Calculated properties

| formula | space group | method | D(E_F) [per eV per atom] |
|---|---|---|---|
| Ba2CuGe3 | Fmmm, #69 | r2SCAN | 0.15 |
| Ba3Lu2OsO9 | P-3m1, #164 | r2SCAN | 0.40 |
| ordered Ti2Ga2.5Al0.5 | P4/m, #83 | r2SCAN | 0.55 |
| Ce2Co12P7 | P-6, #174 | r2SCAN | 0.43 |
| SrNi4In | F-43m | r2SCAN | 0.51 |
| Y2CoAgC | P4/mmm | r2SCAN | 0.43 |
| LaPdSn | P-62m, #189 | r2SCAN | 0.24 |
| Sr4InSi | C2/c, #15 | r2SCAN | 0.33 |
| La2CoRh4P3 | P-4m2, #115 | r2SCAN | 0.57 |
| ordered ScMg0.75Zn0.25 | P4/mmm, #123 | r2SCAN | 0.83 |
| InAl2B28 | P1, #1 | r2SCAN | 0.051 |
| YW2Si2 | I4/mmm, #139 | r2SCAN | 0.67 |
| La2NiPt3P4 | P-4m2, #115 | r2SCAN | 0.31 |
| La5BiS4 | C2/m, #12 | r2SCAN+rVV10 | 0.53 |
| SrCo3Si2 | P6/mmm, #191 | r2SCAN | 0.45 |
| CaHfNi10 | Pmmm, #47 | r2SCAN | 0.75 |
| ZrAg9 | C2/m, #12 | r2SCAN | 0.39 |
| AgPd2(PO4)2 | Fddd | r2SCAN | 0.37 |
| ZrTi2H4 | Fd-3m, #227 | r2SCAN | 0.050 |
| La3FeC4 | C2/m | r2SCAN | 0.36 |
| MgAu4Al3 | I4/mmm, #139 | r2SCAN | 0.25 |
| V6C2N | P-3m1, #164 | r2SCAN | 0.44 |
| V5Ru3 | Cmmm, #65 | r2SCAN | 0.64 |
| Ba3Ce2UP6 | C2/m, #12 | r2SCAN+rVV10 | 0.90 |